{"formula": "SrCrO4", "sg": "P21/c", "case": "(011) surface, ending in O over O and Sr", "xc": "DFT (r2SCAN)", "energy of filled surface states above the top of the valence band [eV]": 0.12, "mean of the two principal surface stresses (tension positive) [N/m]": 0.9}